Computed values

Calculations on Mn$_{2}$Rh$_{3}$Sb [P-3m1] with PBEsol yield a lattice constant a of 4.341 Å, a lattice constant c of 5.359 Å, a density of 10.26 g/cm³, a mean distance to the nearest neighbour of 2.619 Å, a shortest distance from Mn to its first shell of neighbours of 2.600 Å and a longest distance from Mn to its first shell of neighbours of 3.108 Å.
When KTaO3 (phase not stated) is measured, the electron mass is 0.8 m_e (n-type, slightly oxygen-deficient, from transport, transport measurements). With GLLB-SC, we obtain for KTaO$_{3}$ [Cmmm] a mean electron effective mass of 0.61 m_e.
Calculations on La$_{3}$Ga [P4/mmm] with PBEsol yield a volume of 29.9 Å³/atom.
Calculations on Rb$_{2}$CoF$_{4}$ [I4/mmm] with r²SCAN-L yield a net magnetic moment of 0.43 μB/atom.
With HSE06, we obtain for Rb$_{2}$PbTe$_{2}$ [Ibam] a volume of 47.8 Å³/atom.
Calculations on C3H20N4O10 [Fmm2] (at 3 GPa) with rVV10 yield a lowest optical phonon at the zone centre (negative if imaginary) of 62.49 cm⁻¹.
Calculations on HfZr$_{2}$O [C2] (at a pressure of 6 GPa) with optB88-vdW yield a density of states within about 0.2 eV of the Fermi level of 0.640 states/eV per atom.
Calculations on Mo$_{2}$RuCo [P4/mmm] with MACE-MPA-0 (machine-learned potential) yield a bulk modulus of 267 GPa.
Calculations on Au$_{4}$CuZnGa$_{2}$ [P4/mmm] with r2SCAN yield a density of 13.88 g/cm³, a mean distance to the nearest neighbour of 2.733 Å, a lattice constant a of 4.436 Å, a lattice constant c of 6.422 Å and a mean distance from the Au site to its 8 nearest neighbours of 2.738 Å.
Calculations on Mn$_{3}$Fe$_{4}$Co [P2/m] with PBEsol yield a formation energy of 0.08 eV/atom.
With RPA@r²SCAN, we obtain for NbMo$_{2}$S$_{3}$Se$_{3}$ [P3m1] a formation energy of -0.93 eV/atom.
With PBEsol, we obtain for CoGaGe [P4/nmm] a formation energy of -0.27 eV/atom.